Calculations on cubic titanium monocarbide with r2SCAN yield an electronic DOS in a window of about ±0.2 eV centered on the Fermi energy of 0.129 states/eV per atom.
With PBE+SOC, we obtain for Al₂Ru₃Ti in P-3m1, trigonal an electronic DOS in a window of about ±0.2 eV centered on the Fermi energy of 0.622 states/eV per atom.
Calculations on CuH₆MgSn₂ in Amm2, orthorhombic with PW91 yield an electronic DOS in a window of about ±0.2 eV centered on the Fermi energy of 0.142 states/eV per atom.
With PBE, we obtain for Ga₄HfV in Pmmm, orthorhombic an electronic DOS in a window of about ±0.2 eV centered on the Fermi energy of 0.505 states/eV per atom, a near-E_F spin polarization of 15.09 % and a highest spin magnetic moment among all atomic sites of 0.826 Bohr magnetons.